First-principles data

- RuCl2(CO)3* scission to RuCl(CO)3* + Cl* on Al-terminated RuAl (100) precovered by 3.7 Cl nm⁻², surface cell area 1.07 nm²: rev-vdW-DF2 (remark: the barrier may be too high, as the path starts above the reactants' lowest state; the search may have missed a lower arrangement of the layer) TS Ru···Cl distance (bond cleavage) 3.14 Å, magnitude of the imaginary vibrational wavenumber at the saddle point, slab kept rigid 11 1/cm, Bader charge on the adsorbate in the transition state (net) -2.36 e, change in forward activation energy on including zero-point energy -0.02 eV